First-principles data

According to SevenNet-0 (machine-learned potential), Al6 Ni2 Pt1 Rh3 [I4mm, #107] has a bulk modulus of 166 GPa.
At the MACE-MPA-0 (machine-learned potential) level, the (100) surface of Cu1 Ni1 [Pnma, #62] (10.5 Å slab) shows a surface energy of 1.94 J/m2.
According to r2SCAN, the (100) surface of Co1 Fe1 Mn2 [I4/mmm, #139] (5.2 Å slab) has a net magnetic moment of 2.92 μB/atom.
At the PBEsol level, a Sb-for-Bi substitution in a sheet of Bi1 Mg1 Zn1 (substitution level 1/8) (remark: doubtful) shows a work function of 4.03 eV.
According to LDA, the (100) surface of La1 Ru1 Sn3 [I4mm, #107] (7.1 Å slab) (remark: doubtful: it includes the strain energy of another functional's geometry) has a surface energy of 1.16 J/m2.
According to r2SCAN, Br6 Cs1 Mn1 Sc1 [P312, #149] has a formation energy of -1.89 eV/atom.
At the HSE06 level, Bi1 Nb1 Ti6 [Amm2, #38] shows a density of states within about 0.4 eV of the Fermi level of 0.742 states/eV per atom.
According to r²SCAN+D3(BJ), Ta7Se12 [C2/m] has a volume of 20.9 Å³/atom.
According to SOGGA, the (010) surface of BaPd5Ga2 [Immm] (10.6 Å film) has a work function of 3.84 eV.
At the r2SCAN level, Mg2GaAl3O8 [R3m] shows a calculated widest gap near the Fermi level of 4.341 eV and a calculated gap between filled and empty levels of 4.341 eV.
According to LDA+U, a S-for-O substitution (next to 2 Cr, 1 Sc and 1 Zn) in Cr1 O4 Sc1 Zn1 [Imma, #74] (substitution level 1/16) has a net spin moment of the cell of 0.000 μB and a largest spin moment on one atom of 2.779 μB.
According to PBEsol, a neutral Y-on-In antisite in YPd9In2 [P4/mmm] (24-atom cell) has a density of states within about 0.4 eV of the Fermi level of 0.658 states/eV per atom.
At the r²SCAN+rVV10 level, a neutral Mo interstitial in TaMo3Se6Te2 [P1] (24-atom cell) (remark: doubtful: the cells may differ in a second way, such as a distortion that only some of them made, so their differences needn't come from the stated change) shows a largest shift of a host atom of 1.113 Å.
At the PBEsol level, the (100) surface of Sc2ZrAl5 [I4/mmm] (8.2 Å film) shows a density of states within about 0.2 eV of the Fermi level of 0.583 states/eV per atom.
According to r2SCAN, a Tl-for-In substitution (site 2 of 3) in ordered In0.375Ga0.25Al0.375P [Cm, #8] (substitution level 1/6) has a lattice constant a of 26.10 Å, a lattice constant b of 3.980 Å, a lattice constant c of 6.917 Å, a mean distance from the doped site to its 4 nearest neighbours of 2.559 Å and a change in volume per atom of 0.353 %.
At the r²SCAN+rVV10 level, the (100) surface of ordered Cd0.4Zn0.6S0.8Se0.2 [Imm2, #44] (5.9 Å slab) shows a calculated smallest direct gap of 2.161 eV.